Computed values

Within r²SCAN+U+rVV10, orthorhombic MoOF2 (Cmcm, No. 63) is found to have a magnetic moment per atom of 0.00 μ_B/atom.

hexagonal LuZnHfN3 (P6_3mc, No. 186) was studied in r²SCAN+rVV10, where its magnetic moment per atom equals 0.00 μ_B/atom.

monoclinic Sn(OH)I (P2_1/m, No. 11) was studied in rev-vdW-DF2, where its magnetic moment per atom equals 0.00 μ_B/atom.

cubic Ba2ScHfO6 (Fm-3m, No. 225) was studied in DFT-r2SCAN, where its magnetic moment per atom equals 0.10 μ_B/atom.

Within DFT-r2SCAN, hexagonal MoRe2N (P-6m2, No. 187) is found to have a magnetic moment per atom of 0.00 μ_B/atom.

Rh2Ir (R-3m) was studied in DFT-PBEsol, where its magnetic moment per atom equals 0.00 μ_B/atom.

tetragonal vanadium pentoxide (V2O5) (P4/n, No. 85) was studied in r²SCAN+U, where its magnetic moment per atom equals 0.00 μ_B/atom.

tetragonal Ag5(PO4)Se (P4/nmm, No. 129) was studied in r²SCAN+rVV10, where its magnetic moment per atom equals 0.00 μ_B/atom.

Sc4TiTaMo4C10 (P2/m) was studied in DFT-r2SCAN, where its magnetic moment per atom equals 0.00 μ_B/atom.

trigonal BaMg5As4 (P-3m1, No. 164) was studied in DFT-r2SCAN, where its magnetic moment per atom equals 0.00 μ_B/atom.

Within r²SCAN+rVV10, ErGa (Cmcm) (remark: 4f moments left out) is found to have a magnetic moment per atom of 0.12 μ_B/atom.

monoclinic PtCuAs (C2/m, No. 12) was studied in DFT-r2SCAN, where its magnetic moment per atom equals 0.00 μ_B/atom.